Heusler NbNi2Ga (space group Fm-3m), (110) surface, 4.2 Å film by LDA (remark: doubtful: it includes the strain energy of another functional's geometry) → surface energy 2.17 J m-2
MgCdSSe (010) (space group Cm, no. 8), 4.2 Å film by LDA (remark: doubtful: it includes the strain energy of another functional's geometry) → surface energy 0.46 J m-2
SnTe2 (0001) (space group P-3m1, no. 164), 5.7 Å film by HISS (remark: doubtful: it includes the strain energy of another functional's geometry) → surface energy 0.00 J m-2
Pd3Te2 (010) (space group Ibam, no. 72), 16.4 Å film by HSE06 (remark: doubtful: it includes the strain energy of another functional's geometry) → surface energy 0.37 J m-2